DFT results

According to DFT (r2SCAN), Pd diffusion along the coincidence-site-lattice interface between Cu(111) and β-Si3N4(0001) (9:1 heterointerface supercell, azimuthal angle 0°, misfit strain of -0.3% and -0.3% accommodated in Si3N4) (remark: this method missed its lab check; an idealized interface; may depend on the cell's width) has a migration barrier of the Pd interstitial or interstitialcy (along [-101]) of 2.28 eV and a migration barrier of the Pd interstitial or interstitialcy (along [1-21]) of 2.28 eV.